Relaxed structures from a DFT study of the etch step (*N)SiF3 + HF(g) → *NH + SiF4(g) (HF breaking the last Si-N back bond, with a neighbouring group of the surface as the proton's relay; once the site has reacted with 2 HF) on amorphous Si3N4 with 4.3 NH2 and 4.3 NH per nm²

They can include metastable forms, forms that only their symmetry keeps from distorting, and reference structures, such as a clean host or a free molecule. Many lattices were held, and may come from another functional. Learned potentials proposed many of the starting structures, and made any amorphous part.

A slab (4 F, 29 H, 45 N and 31 Si atoms), relaxed in r2SCAN+rVV10 with the first 39 atoms held:
109
Lattice="10.7284 0 0 0.5929 10.8538 0 0 0 25" pbc="T T F"
H 2.188 4.547 6
H 5.754 2.33 6.18
H 10.494 4.261 6.169
H 3.997 7.335 6.398
H 6.981 8.052 6.418
H 3.483 2.948 6.589
H 6.258 10.457 6.727
H 5.228 4.859 6.786
Si 1.007 4.577 6.898
H 1.956 8.568 7.009
H 10.335 1.802 7.179
N 3.734 6.919 7.282
Si 5.192 1.868 7.478
N 3.711 2.662 7.536
N 8.811 6.255 7.483
H 2.967 10.382 7.474
N 5.474 0.144 7.553
H 8.732 0.884 7.606
H 11.187 8.916 7.608
N 0.959 6.191 7.706
Si 7.428 7.49 7.714
N 8.138 0.096 7.828
Si 4.791 5.75 7.882
Si 2.231 7.385 7.867
N 10.335 8.554 8.019
N 1.193 3.546 8.275
Si 10.277 6.88 8.401
N 3.258 10.443 8.433
Si 10.619 2.415 8.501
N 6.178 6.616 8.522
Si 6.697 0.455 8.707
N 6.376 2.136 8.839
Si 2.889 3.427 8.774
Si 9.291 9.658 8.783
Si 8.696 4.95 8.914
N 7.897 8.588 8.904
N 9.094 3.269 8.985
N 3.942 4.813 9.137
N 2.371 7.853 9.543
Si 2.248 0.786 9.642
N 0.534 1.124 9.557
Si 3.493 9.254 9.629
Si 7.469 3.044 9.835
N 9.795 5.978 9.781
N 7.278 4.746 9.875
N 3.044 2.264 10.017
N 4.993 8.623 9.979
Si 6.659 8.913 10.056
Si 6.452 6.202 10.208
N 9.653 10.436 10.322
N 7.111 10.538 10.347
Si 3.943 5.08 10.827
Si 10.484 0.289 10.885
N 3.41 10.546 10.862
Si 1.984 7.05 11.086
N 7.113 7.565 11.075
N 5.043 6.271 11.242
N 2.314 5.341 11.292
Si 10.042 5.793 11.435
N 7.704 2.532 11.472
N 4.707 3.764 11.536
Si 8.426 10.336 11.536
Si 3.665 2.455 11.62
Si 4.717 7.918 11.581
N 0.394 7.119 11.706
N 0.994 9.801 11.743
N 10.5 4.156 11.782
N 10.17 1.401 12.145
N 3.059 7.972 12.11
Si 9.33 2.877 12.25
Si 4.497 10.64 12.222
N 4.736 1.267 12.257
H 5.131 3.995 12.434
Si 1.402 4.276 12.4
Si 10.663 8.601 12.445
N 8.768 6.055 12.54
N 8.981 8.886 12.453
N 5.431 9.225 12.464
Si 6.435 1.801 12.562
N 2.285 2.799 12.599
Si 7.928 7.52 12.568
H 0.257 1.419 12.756
Si 2.222 9.317 12.846
N 7.341 0.396 12.894
H 8.63 5.356 13.264
H 5.771 9.041 13.409
N 3.278 10.487 13.53
H 2.391 2.59 13.588
H 7.888 10.73 13.759
N 6.182 2.884 13.861
N 9.063 3.282 13.92
N 0.971 8.613 13.923
N 1.216 4.861 14.01
N 7.018 7.607 14.038
H 0.569 5.635 14.118
H 6.948 3.434 14.225
H 6.363 6.863 14.248
H 9.911 3.665 14.337
H 8.734 2.522 14.505
H 5.46 2.69 14.541
H 2.049 5.123 14.529
H 0.672 9.288 14.628
H 1.863 7.611 14.775
H 7.553 7.815 14.872
Si 2.964 0.006 15.128
F 3.234 1.562 15.303
F 2.561 7.159 15.306
F 4.844 10.174 15.73
F 2.327 10.51 16.047

A slab (4 F, 29 H, 45 N and 31 Si atoms), relaxed in r2SCAN+rVV10 with the first 39 atoms held:
109
Lattice="10.7284 0 0 0.5929 10.8538 0 0 0 25" pbc="T T F"
H 2.188 4.547 6
H 5.754 2.33 6.18
H 10.494 4.261 6.169
H 3.997 7.335 6.398
H 6.981 8.052 6.418
H 3.483 2.948 6.589
H 6.258 10.457 6.727
H 5.228 4.859 6.786
Si 1.007 4.577 6.898
H 1.956 8.568 7.009
H 10.335 1.802 7.179
N 3.734 6.919 7.282
Si 5.192 1.868 7.478
N 3.711 2.662 7.536
N 8.811 6.255 7.483
H 2.967 10.382 7.474
N 5.474 0.144 7.553
H 8.732 0.884 7.606
H 11.187 8.916 7.608
N 0.959 6.191 7.706
Si 7.428 7.49 7.714
N 8.138 0.096 7.828
Si 4.791 5.75 7.882
Si 2.231 7.385 7.867
N 10.335 8.554 8.019
N 1.193 3.546 8.275
Si 10.277 6.88 8.401
N 3.258 10.443 8.433
Si 10.619 2.415 8.501
N 6.178 6.616 8.522
Si 6.697 0.455 8.707
N 6.376 2.136 8.839
Si 2.889 3.427 8.774
Si 9.291 9.658 8.783
Si 8.696 4.95 8.914
N 7.897 8.588 8.904
N 9.094 3.269 8.985
N 3.942 4.813 9.137
N 2.371 7.853 9.543
Si 2.242 0.781 9.645
N 0.528 1.123 9.555
Si 3.497 9.253 9.628
Si 7.466 3.047 9.838
N 9.8 5.98 9.786
N 7.278 4.749 9.871
N 3.041 2.259 10.01
N 4.998 8.638 10.002
Si 6.665 8.909 10.054
Si 6.45 6.205 10.212
N 9.65 10.44 10.325
N 7.111 10.533 10.342
Si 3.944 5.081 10.828
Si 10.469 0.316 10.885
N 3.376 10.524 10.87
Si 1.991 7.041 11.088
N 7.11 7.567 11.075
N 5.037 6.276 11.234
N 2.311 5.335 11.301
Si 10.028 5.789 11.444
N 7.703 2.543 11.476
N 4.713 3.77 11.53
Si 8.41 10.35 11.534
Si 3.678 2.455 11.61
Si 4.735 7.92 11.6
N 0.396 7.116 11.731
N 10.502 4.166 11.815
N 0.964 9.821 11.763
N 10.169 1.418 12.149
N 3.056 7.962 12.113
N 4.767 1.261 12.174
Si 4.488 10.666 12.242
Si 9.318 2.885 12.267
H 5.118 3.991 12.441
Si 1.414 4.258 12.416
Si 10.627 8.616 12.369
N 8.959 8.889 12.435
N 8.737 6.045 12.529
N 5.429 9.225 12.511
Si 6.427 1.805 12.562
N 2.31 2.8 12.603
Si 7.902 7.518 12.592
H 0.232 1.399 12.79
Si 2.292 9.388 12.758
N 7.353 0.411 12.895
H 8.66 5.373 13.288
H 5.48 9.07 13.515
N 3.267 10.559 13.484
H 2.384 2.468 13.564
H 7.853 10.739 13.753
N 6.12 2.853 13.875
N 9.039 3.271 13.937
N 0.967 8.669 13.903
N 1.241 4.837 14.031
N 7.092 7.488 14.089
H 6.864 3.387 14.301
H 0.539 5.529 14.252
H 9.899 3.596 14.377
H 1.242 7.811 14.378
H 8.667 2.514 14.501
H 5.4 2.557 14.527
H 6.748 6.626 14.483
H 2.038 4.915 14.648
H 0.731 9.355 14.622
H 6.876 8.277 14.678
F 3.547 1.394 15.078
Si 3.691 10.623 15.181
F 3.305 8.994 15.425
F 5.26 10.253 15.473
F 1.918 0.173 16.21

A slab (4 F, 29 H, 45 N and 31 Si atoms), relaxed in r2SCAN+rVV10 with the first 39 atoms held:
109
Lattice="10.7284 0 0 0.5929 10.8538 0 0 0 25" pbc="T T F"
H 2.188 4.547 6
H 5.754 2.33 6.18
H 10.494 4.261 6.169
H 3.997 7.335 6.398
H 6.981 8.052 6.418
H 3.483 2.948 6.589
H 6.258 10.457 6.727
H 5.228 4.859 6.786
Si 1.007 4.577 6.898
H 1.956 8.568 7.009
H 10.335 1.802 7.179
N 3.734 6.919 7.282
Si 5.192 1.868 7.478
N 3.711 2.662 7.536
N 8.811 6.255 7.483
H 2.967 10.382 7.474
N 5.474 0.144 7.553
H 8.732 0.884 7.606
H 11.187 8.916 7.608
N 0.959 6.191 7.706
Si 7.428 7.49 7.714
N 8.138 0.096 7.828
Si 4.791 5.75 7.882
Si 2.231 7.385 7.867
N 10.335 8.554 8.019
N 1.193 3.546 8.275
Si 10.277 6.88 8.401
N 3.258 10.443 8.433
Si 10.619 2.415 8.501
N 6.178 6.616 8.522
Si 6.697 0.455 8.707
N 6.376 2.136 8.839
Si 2.889 3.427 8.774
Si 9.291 9.658 8.783
Si 8.696 4.95 8.914
N 7.897 8.588 8.904
N 9.094 3.269 8.985
N 3.942 4.813 9.137
N 2.371 7.853 9.543
Si 2.246 0.795 9.636
N 0.53 1.14 9.585
Si 3.487 9.255 9.634
Si 7.469 3.048 9.837
N 9.8 5.972 9.779
N 7.275 4.749 9.865
N 3.043 2.272 10.017
N 4.992 8.644 10.011
Si 6.663 8.906 10.049
Si 6.449 6.202 10.21
N 9.675 10.424 10.318
N 7.118 10.529 10.348
Si 3.944 5.081 10.825
N 3.407 10.558 10.848
Si 10.508 0.273 10.912
Si 1.978 7.049 11.103
N 7.093 7.57 11.081
N 5.038 6.272 11.234
N 2.316 5.334 11.3
Si 10.038 5.777 11.432
N 7.71 2.555 11.475
N 4.739 3.773 11.517
Si 8.441 10.323 11.523
Si 3.707 2.463 11.601
Si 4.731 7.911 11.603
N 11.114 7.096 11.734
N 10.517 4.135 11.782
N 0.998 9.779 11.773
N 3.068 7.964 12.132
N 4.783 1.26 12.186
N 10.217 1.393 12.17
Si 4.538 10.651 12.15
Si 9.353 2.868 12.261
H 5.154 3.999 12.422
Si 1.423 4.241 12.398
N 8.964 8.87 12.433
N 8.728 6.014 12.503
Si 10.651 8.592 12.483
N 5.394 9.226 12.525
Si 6.466 1.801 12.554
N 2.351 2.791 12.622
Si 7.921 7.502 12.577
N 7.399 0.41 12.885
Si 2.199 9.263 12.91
H 10.183 0.918 13.067
H 2.101 0.63 13.329
H 8.666 5.359 13.277
H 5.576 9.059 13.509
N 3.231 10.618 13.485
H 2.531 2.645 13.615
H 7.875 10.722 13.732
N 6.152 2.849 13.869
N 9.07 3.252 13.929
N 0.911 8.736 13.932
N 1.245 4.821 14.018
H 0.689 5.659 14.136
N 7.065 7.509 14.056
H 6.895 3.403 14.27
H 9.923 3.601 14.365
H 8.677 2.524 14.514
H 5.46 2.55 14.546
H 6.68 6.669 14.459
H 2.079 4.906 14.588
H 1.02 8.057 14.673
H 7.13 8.25 14.737
F 3.383 1.394 15.121
F 3.763 8.912 15.085
Si 3.897 10.578 15.198
F 5.51 10.473 15.294
F 2.994 10.624 16.508

A slab (4 F, 29 H, 45 N and 31 Si atoms), relaxed in r2SCAN+rVV10 with the first 39 atoms held:
109
Lattice="10.7284 0 0 0.5929 10.8538 0 0 0 25" pbc="T T F"
H 2.188 4.547 6
H 5.754 2.33 6.18
H 10.494 4.261 6.169
H 3.997 7.335 6.398
H 6.981 8.052 6.418
H 3.483 2.948 6.589
H 6.258 10.457 6.727
H 5.228 4.859 6.786
Si 1.007 4.577 6.898
H 1.956 8.568 7.009
H 10.335 1.802 7.179
N 3.734 6.919 7.282
Si 5.192 1.868 7.478
N 3.711 2.662 7.536
N 8.811 6.255 7.483
H 2.967 10.382 7.474
N 5.474 0.144 7.553
H 8.732 0.884 7.606
H 11.187 8.916 7.608
N 0.959 6.191 7.706
Si 7.428 7.49 7.714
N 8.138 0.096 7.828
Si 4.791 5.75 7.882
Si 2.231 7.385 7.867
N 10.335 8.554 8.019
N 1.193 3.546 8.275
Si 10.277 6.88 8.401
N 3.258 10.443 8.433
Si 10.619 2.415 8.501
N 6.178 6.616 8.522
Si 6.697 0.455 8.707
N 6.376 2.136 8.839
Si 2.889 3.427 8.774
Si 9.291 9.658 8.783
Si 8.696 4.95 8.914
N 7.897 8.588 8.904
N 9.094 3.269 8.985
N 3.942 4.813 9.137
N 2.371 7.853 9.543
Si 2.259 0.786 9.642
N 0.539 1.152 9.591
Si 3.492 9.257 9.631
Si 7.469 3.047 9.835
N 9.794 5.982 9.782
N 7.271 4.748 9.861
N 3.093 2.241 9.985
N 4.988 8.624 9.983
Si 6.656 8.908 10.053
Si 6.446 6.2 10.207
N 9.662 10.439 10.311
N 7.109 10.533 10.345
Si 3.929 5.085 10.828
Si 10.487 0.301 10.899
N 3.408 10.543 10.868
Si 1.981 7.054 11.093
N 7.101 7.561 11.074
N 5.034 6.271 11.235
N 2.301 5.349 11.28
Si 10.031 5.779 11.433
N 7.698 2.578 11.479
Si 8.423 10.322 11.518
Si 3.655 2.441 11.615
N 4.635 3.785 11.607
Si 4.717 7.916 11.586
N 0.395 7.091 11.742
N 0.979 9.796 11.741
N 10.504 4.147 11.775
N 3.052 7.974 12.13
N 4.761 1.263 12.211
N 10.213 1.411 12.176
Si 4.511 10.646 12.231
Si 9.34 2.888 12.261
Si 1.418 4.264 12.385
Si 10.654 8.596 12.42
N 8.98 8.869 12.409
H 5.086 3.998 12.495
N 8.733 6.025 12.515
N 5.424 9.219 12.475
Si 6.448 1.799 12.552
N 2.251 2.769 12.559
Si 7.929 7.511 12.56
H 1.557 2.026 12.665
Si 2.22 9.343 12.845
N 7.331 0.369 12.866
H 10.133 0.931 13.074
H 8.683 5.38 13.298
H 5.76 9.03 13.417
N 3.274 10.524 13.513
H 7.715 0.111 13.766
N 6.204 2.864 13.868
N 9.091 3.26 13.941
N 0.909 8.783 13.917
N 1.27 4.865 13.998
H 0.936 5.81 14.135
N 7.071 7.602 14.057
H 6.994 3.386 14.226
H 9.953 3.648 14.327
H 6.682 6.752 14.444
H 8.809 2.487 14.536
H 10.864 9.949 14.542
H 5.546 2.587 14.583
H 2.032 4.663 14.631
H 1.051 8.034 14.586
H 7.513 8.144 14.788
F 10.29 10.74 14.795
Si 2.601 0.37 15.026
F 1.464 1.443 15.207
F 3.963 1.1 15.37
F 2.949 10.152 16.16

A slab (4 F, 29 H, 45 N and 31 Si atoms), relaxed in r2SCAN+rVV10 with the first 39 atoms held:
109
Lattice="10.7284 0 0 0.5929 10.8538 0 0 0 25" pbc="T T F"
H 2.188 4.547 6
H 5.754 2.33 6.18
H 10.494 4.261 6.169
H 3.997 7.335 6.398
H 6.981 8.052 6.418
H 3.483 2.948 6.589
H 6.258 10.457 6.727
H 5.228 4.859 6.786
Si 1.007 4.577 6.898
H 1.956 8.568 7.009
H 10.335 1.802 7.179
N 3.734 6.919 7.282
Si 5.192 1.868 7.478
N 3.711 2.662 7.536
N 8.811 6.255 7.483
H 2.967 10.382 7.474
N 5.474 0.144 7.553
H 8.732 0.884 7.606
H 11.187 8.916 7.608
N 0.959 6.191 7.706
Si 7.428 7.49 7.714
N 8.138 0.096 7.828
Si 4.791 5.75 7.882
Si 2.231 7.385 7.867
N 10.335 8.554 8.019
N 1.193 3.546 8.275
Si 10.277 6.88 8.401
N 3.258 10.443 8.433
Si 10.619 2.415 8.501
N 6.178 6.616 8.522
Si 6.697 0.455 8.707
N 6.376 2.136 8.839
Si 2.889 3.427 8.774
Si 9.291 9.658 8.783
Si 8.696 4.95 8.914
N 7.897 8.588 8.904
N 9.094 3.269 8.985
N 3.942 4.813 9.137
N 2.371 7.853 9.543
Si 2.26 0.786 9.641
N 0.54 1.153 9.591
Si 3.492 9.257 9.631
Si 7.47 3.047 9.834
N 9.794 5.981 9.783
N 7.271 4.748 9.861
N 3.092 2.242 9.986
N 4.989 8.624 9.984
Si 6.655 8.909 10.052
Si 6.446 6.2 10.206
N 9.661 10.44 10.311
N 7.109 10.533 10.345
Si 3.93 5.085 10.829
Si 10.486 0.302 10.898
N 3.409 10.543 10.867
Si 1.982 7.054 11.094
N 7.101 7.561 11.073
N 5.034 6.271 11.234
N 2.302 5.35 11.282
Si 10.032 5.779 11.433
N 7.697 2.579 11.479
Si 8.422 10.321 11.518
Si 3.654 2.441 11.617
N 4.635 3.785 11.609
Si 4.718 7.916 11.587
N 0.395 7.092 11.743
N 0.98 9.797 11.738
N 10.504 4.149 11.778
N 3.053 7.975 12.131
N 4.763 1.263 12.211
N 10.212 1.411 12.175
Si 4.513 10.647 12.229
Si 9.34 2.888 12.261
Si 1.419 4.264 12.387
Si 10.654 8.597 12.417
N 8.98 8.868 12.407
H 5.088 3.998 12.496
N 8.733 6.025 12.514
N 5.425 9.219 12.475
Si 6.448 1.798 12.552
N 2.25 2.768 12.559
Si 7.929 7.511 12.559
H 1.554 2.027 12.659
Si 2.221 9.345 12.842
N 7.328 0.366 12.867
H 10.139 0.931 13.075
H 8.675 5.376 13.293
H 5.76 9.033 13.418
N 3.276 10.524 13.511
H 7.728 0.121 13.764
N 6.204 2.862 13.869
N 9.092 3.256 13.942
N 0.908 8.785 13.915
N 1.268 4.87 13.998
H 0.906 5.805 14.13
N 7.07 7.597 14.056
H 6.996 3.378 14.232
H 9.952 3.651 14.327
H 6.691 6.741 14.441
H 8.823 2.478 14.537
H 10.88 9.947 14.529
H 5.543 2.582 14.582
H 2.039 4.695 14.629
H 1.049 8.035 14.584
H 7.511 8.136 14.79
F 10.309 10.749 14.778
Si 2.615 0.358 15.031
F 1.487 1.437 15.226
F 3.985 1.074 15.372
F 2.967 10.129 16.155

A slab (4 F, 29 H, 45 N and 31 Si atoms), relaxed in r2SCAN+rVV10 with the first 39 atoms held:
109
Lattice="10.7284 0 0 0.5929 10.8538 0 0 0 25" pbc="T T F"
H 2.188 4.547 6
H 5.754 2.33 6.18
H 10.494 4.261 6.169
H 3.997 7.335 6.398
H 6.981 8.052 6.418
H 3.483 2.948 6.589
H 6.258 10.457 6.727
H 5.228 4.859 6.786
Si 1.007 4.577 6.898
H 1.956 8.568 7.009
H 10.335 1.802 7.179
N 3.734 6.919 7.282
Si 5.192 1.868 7.478
N 3.711 2.662 7.536
N 8.811 6.255 7.483
H 2.967 10.382 7.474
N 5.474 0.144 7.553
H 8.732 0.884 7.606
H 11.187 8.916 7.608
N 0.959 6.191 7.706
Si 7.428 7.49 7.714
N 8.138 0.096 7.828
Si 4.791 5.75 7.882
Si 2.231 7.385 7.867
N 10.335 8.554 8.019
N 1.193 3.546 8.275
Si 10.277 6.88 8.401
N 3.258 10.443 8.433
Si 10.619 2.415 8.501
N 6.178 6.616 8.522
Si 6.697 0.455 8.707
N 6.376 2.136 8.839
Si 2.889 3.427 8.774
Si 9.291 9.658 8.783
Si 8.696 4.95 8.914
N 7.897 8.588 8.904
N 9.094 3.269 8.985
N 3.942 4.813 9.137
N 2.371 7.853 9.543
Si 2.259 0.787 9.641
N 0.539 1.152 9.59
Si 3.492 9.257 9.63
Si 7.47 3.047 9.833
N 9.795 5.982 9.783
N 7.272 4.748 9.861
N 3.091 2.242 9.987
N 4.989 8.625 9.984
Si 6.656 8.908 10.052
Si 6.445 6.199 10.206
N 9.662 10.438 10.312
N 7.109 10.533 10.345
Si 3.928 5.085 10.828
Si 10.487 0.301 10.899
N 3.408 10.543 10.867
Si 1.981 7.054 11.094
N 7.101 7.561 11.073
N 5.034 6.271 11.235
N 2.301 5.349 11.281
Si 10.032 5.778 11.433
N 7.697 2.577 11.477
Si 8.423 10.321 11.519
Si 3.652 2.442 11.618
N 4.633 3.786 11.609
Si 4.718 7.916 11.586
N 0.395 7.091 11.744
N 0.979 9.796 11.741
N 10.504 4.146 11.775
N 3.054 7.974 12.131
N 4.761 1.263 12.21
N 10.213 1.41 12.175
Si 4.513 10.647 12.228
Si 9.339 2.887 12.26
Si 1.417 4.264 12.387
Si 10.654 8.596 12.42
N 8.979 8.868 12.413
H 5.086 3.998 12.496
N 8.734 6.024 12.515
N 5.426 9.219 12.474
Si 6.448 1.799 12.551
N 2.25 2.768 12.563
Si 7.928 7.509 12.559
H 1.557 2.024 12.669
Si 2.222 9.343 12.843
N 7.333 0.371 12.867
H 10.131 0.929 13.072
H 8.683 5.38 13.298
H 5.761 9.03 13.417
N 3.276 10.525 13.511
H 7.71 0.107 13.767
N 6.202 2.864 13.866
N 9.089 3.259 13.939
N 0.911 8.784 13.917
N 1.269 4.87 13.998
H 0.954 5.821 14.132
N 7.065 7.595 14.054
H 6.99 3.385 14.228
H 9.948 3.654 14.326
H 6.675 6.74 14.431
H 8.811 2.486 14.536
H 10.882 9.956 14.536
H 5.541 2.587 14.579
H 2.022 4.651 14.637
H 1.053 8.036 14.586
H 7.522 8.116 14.791
F 10.317 10.757 14.786
Si 2.645 0.336 15.041
F 1.522 1.414 15.277
F 4.02 1.051 15.364
F 3.021 10.091 16.154

A slab (29 H, 45 N and 30 Si atoms), relaxed in r2SCAN+rVV10 with the first 39 atoms held:
104
Lattice="10.7284 0 0 0.5929 10.8538 0 0 0 25" pbc="T T F"
H 2.188 4.547 6
H 5.754 2.33 6.18
H 10.494 4.261 6.169
H 3.997 7.335 6.398
H 6.981 8.052 6.418
H 3.483 2.948 6.589
H 6.258 10.457 6.727
H 5.228 4.859 6.786
Si 1.007 4.577 6.898
H 1.956 8.568 7.009
H 10.335 1.802 7.179
N 3.734 6.919 7.282
Si 5.192 1.868 7.478
N 3.711 2.662 7.536
N 8.811 6.255 7.483
H 2.967 10.382 7.474
N 5.474 0.144 7.553
H 8.732 0.884 7.606
H 11.187 8.916 7.608
N 0.959 6.191 7.706
Si 7.428 7.49 7.714
N 8.138 0.096 7.828
Si 4.791 5.75 7.882
Si 2.231 7.385 7.867
N 10.335 8.554 8.019
N 1.193 3.546 8.275
Si 10.277 6.88 8.401
N 3.258 10.443 8.433
Si 10.619 2.415 8.501
N 6.178 6.616 8.522
Si 6.697 0.455 8.707
N 6.376 2.136 8.839
Si 2.889 3.427 8.774
Si 9.291 9.658 8.783
Si 8.696 4.95 8.914
N 7.897 8.588 8.904
N 9.094 3.269 8.985
N 3.942 4.813 9.137
N 2.371 7.853 9.543
Si 2.261 0.79 9.644
N 0.539 1.148 9.587
Si 3.485 9.261 9.637
Si 7.471 3.044 9.829
N 9.794 5.975 9.778
N 7.274 4.746 9.871
N 3.082 2.252 10.002
N 4.987 8.629 9.984
Si 6.653 8.912 10.051
Si 6.444 6.2 10.205
N 9.668 10.437 10.317
N 7.114 10.534 10.344
Si 3.928 5.088 10.825
Si 10.511 0.278 10.9
N 3.404 10.55 10.868
Si 1.974 7.059 11.087
N 7.106 7.562 11.067
N 5.037 6.274 11.24
N 2.3 5.349 11.276
Si 10.04 5.788 11.43
N 7.703 2.548 11.469
Si 8.433 10.336 11.516
Si 3.652 2.449 11.634
N 4.655 3.782 11.584
Si 4.702 7.923 11.582
N 11.112 7.111 11.707
N 10.503 4.148 11.776
N 0.98 9.778 11.756
N 3.049 7.968 12.122
N 4.747 1.258 12.244
N 10.232 1.411 12.166
Si 9.348 2.882 12.245
Si 4.471 10.642 12.256
Si 1.415 4.289 12.398
Si 6.438 1.802 12.542
H 5.099 4.016 12.468
N 8.762 6.05 12.532
Si 10.649 8.587 12.468
N 8.963 8.883 12.451
N 5.43 9.223 12.476
N 2.283 2.818 12.613
Si 7.919 7.513 12.551
N 7.398 0.423 12.887
H 1.679 2.041 12.877
Si 2.193 9.301 12.901
H 10.138 0.917 13.046
H 8.646 5.362 13.267
H 5.76 9.033 13.422
N 3.226 10.532 13.496
H 7.833 10.691 13.697
N 6.192 2.872 13.858
N 9.071 3.273 13.918
N 0.938 8.576 13.927
N 1.254 4.96 13.989
N 6.999 7.563 14.036
H 0.997 5.943 14.058
H 6.324 6.81 14.136
H 6.941 3.443 14.221
H 9.906 3.691 14.329
H 8.723 2.536 14.519
H 5.419 2.734 14.489
H 3.501 10.504 14.47
H 2.06 4.8 14.58
H 0.652 9.11 14.74
H 7.596 7.547 14.856

A slab (29 H, 45 N and 30 Si atoms), relaxed in r2SCAN+rVV10 with the first 39 atoms held:
104
Lattice="10.7284 0 0 0.5929 10.8538 0 0 0 25" pbc="T T F"
H 2.188 4.547 6
H 5.754 2.33 6.18
H 10.494 4.261 6.169
H 3.997 7.335 6.398
H 6.981 8.052 6.418
H 3.483 2.948 6.589
H 6.258 10.457 6.727
H 5.228 4.859 6.786
Si 1.007 4.577 6.898
H 1.956 8.568 7.009
H 10.335 1.802 7.179
N 3.734 6.919 7.282
Si 5.192 1.868 7.478
N 3.711 2.662 7.536
N 8.811 6.255 7.483
H 2.967 10.382 7.474
N 5.474 0.144 7.553
H 8.732 0.884 7.606
H 11.187 8.916 7.608
N 0.959 6.191 7.706
Si 7.428 7.49 7.714
N 8.138 0.096 7.828
Si 4.791 5.75 7.882
Si 2.231 7.385 7.867
N 10.335 8.554 8.019
N 1.193 3.546 8.275
Si 10.277 6.88 8.401
N 3.258 10.443 8.433
Si 10.619 2.415 8.501
N 6.178 6.616 8.522
Si 6.697 0.455 8.707
N 6.376 2.136 8.839
Si 2.889 3.427 8.774
Si 9.291 9.658 8.783
Si 8.696 4.95 8.914
N 7.897 8.588 8.904
N 9.094 3.269 8.985
N 3.942 4.813 9.137
N 2.371 7.853 9.543
Si 2.262 0.789 9.645
N 0.541 1.151 9.587
Si 3.489 9.259 9.634
Si 7.47 3.045 9.829
N 9.796 5.975 9.779
N 7.276 4.747 9.873
N 3.085 2.251 9.998
N 4.99 8.625 9.98
Si 6.656 8.91 10.053
Si 6.444 6.2 10.205
N 9.668 10.445 10.312
N 7.116 10.533 10.343
Si 3.932 5.088 10.826
Si 10.506 0.289 10.901
N 3.412 10.548 10.864
Si 1.978 7.063 11.1
N 7.109 7.557 11.065
N 5.036 6.277 11.241
N 2.308 5.347 11.299
Si 10.041 5.787 11.43
N 7.705 2.55 11.468
Si 8.436 10.334 11.514
Si 3.674 2.448 11.621
N 4.676 3.78 11.565
Si 4.704 7.926 11.582
N 11.115 7.103 11.726
N 0.979 9.788 11.748
N 10.5 4.144 11.772
N 3.053 7.977 12.131
N 4.766 1.26 12.227
N 10.23 1.413 12.17
Si 9.344 2.877 12.247
Si 4.49 10.647 12.246
Si 1.41 4.263 12.389
N 8.969 8.879 12.431
Si 6.449 1.8 12.541
H 5.113 4.011 12.454
N 8.771 6.051 12.542
Si 7.927 7.515 12.547
Si 10.66 8.6 12.466
N 5.442 9.225 12.466
N 2.313 2.819 12.609
N 7.403 0.421 12.884
Si 2.199 9.341 12.887
H 1.765 2.041 12.968
H 10.175 0.92 13.056
H 8.617 5.343 13.251
H 5.778 9.032 13.409
N 3.245 10.562 13.473
H 7.877 10.705 13.711
N 6.191 2.868 13.858
N 9.061 3.267 13.92
N 0.917 8.745 13.92
N 1.202 4.873 14.003
N 7.013 7.58 14.035
H 0.736 5.769 14.086
H 6.938 3.434 14.235
H 6.382 6.798 14.185
H 9.911 3.648 14.337
H 8.706 2.52 14.507
H 5.417 2.718 14.486
H 3.47 10.578 14.46
H 2.038 4.877 14.576
H 1.048 7.988 14.578
H 7.607 7.661 14.853

A slab (29 H, 45 N and 30 Si atoms), relaxed in r2SCAN+rVV10 with the first 39 atoms held:
104
Lattice="10.7284 0 0 0.5929 10.8538 0 0 0 25" pbc="T T F"
H 2.188 4.547 6
H 5.754 2.33 6.18
H 10.494 4.261 6.169
H 3.997 7.335 6.398
H 6.981 8.052 6.418
H 3.483 2.948 6.589
H 6.258 10.457 6.727
H 5.228 4.859 6.786
Si 1.007 4.577 6.898
H 1.956 8.568 7.009
H 10.335 1.802 7.179
N 3.734 6.919 7.282
Si 5.192 1.868 7.478
N 3.711 2.662 7.536
N 8.811 6.255 7.483
H 2.967 10.382 7.474
N 5.474 0.144 7.553
H 8.732 0.884 7.606
H 11.187 8.916 7.608
N 0.959 6.191 7.706
Si 7.428 7.49 7.714
N 8.138 0.096 7.828
Si 4.791 5.75 7.882
Si 2.231 7.385 7.867
N 10.335 8.554 8.019
N 1.193 3.546 8.275
Si 10.277 6.88 8.401
N 3.258 10.443 8.433
Si 10.619 2.415 8.501
N 6.178 6.616 8.522
Si 6.697 0.455 8.707
N 6.376 2.136 8.839
Si 2.889 3.427 8.774
Si 9.291 9.658 8.783
Si 8.696 4.95 8.914
N 7.897 8.588 8.904
N 9.094 3.269 8.985
N 3.942 4.813 9.137
N 2.371 7.853 9.543
Si 2.267 0.788 9.638
N 0.542 1.15 9.595
Si 3.489 9.264 9.637
Si 7.47 3.045 9.827
N 9.796 5.976 9.78
N 7.272 4.745 9.868
N 3.091 2.248 9.989
N 4.987 8.624 9.983
Si 6.654 8.907 10.054
Si 6.442 6.2 10.206
N 9.672 10.434 10.32
N 7.115 10.532 10.342
Si 3.916 5.096 10.827
Si 10.511 0.278 10.907
N 3.421 10.559 10.856
Si 1.964 7.078 11.1
N 7.11 7.555 11.064
N 5.031 6.274 11.236
N 2.287 5.363 11.272
Si 10.03 5.793 11.433
N 7.696 2.555 11.471
Si 8.429 10.332 11.516
Si 3.639 2.438 11.624
N 4.606 3.793 11.621
Si 4.699 7.922 11.585
N 11.102 7.112 11.737
N 10.494 4.152 11.781
N 0.983 9.794 11.789
N 3.047 7.978 12.142
N 4.744 1.263 12.239
N 10.233 1.419 12.172
Si 9.336 2.888 12.249
Si 4.479 10.638 12.262
Si 1.413 4.275 12.373
N 8.954 8.884 12.444
Si 6.433 1.803 12.543
H 1.49 2.036 12.547
H 5.078 4.014 12.494
N 8.736 6.036 12.521
Si 10.646 8.607 12.486
N 5.434 9.218 12.468
N 2.218 2.759 12.556
Si 7.915 7.513 12.556
N 7.399 0.429 12.884
Si 2.2 9.312 12.943
H 10.095 0.91 13.041
H 8.67 5.382 13.293
H 5.676 9.018 13.437
N 3.324 10.442 13.565
H 7.852 10.705 13.702
N 6.186 2.882 13.855
N 9.068 3.265 13.927
N 0.889 8.742 13.946
N 1.293 4.906 13.987
N 7.025 7.569 14.048
H 2.348 0.383 14.06
H 1.057 5.89 14.053
H 6.955 3.424 14.225
H 9.913 3.664 14.336
H 6.557 6.716 14.331
H 8.728 2.516 14.52
H 5.464 2.678 14.53
H 2.106 4.726 14.564
H 0.98 8.038 14.665
H 7.543 7.94 14.835
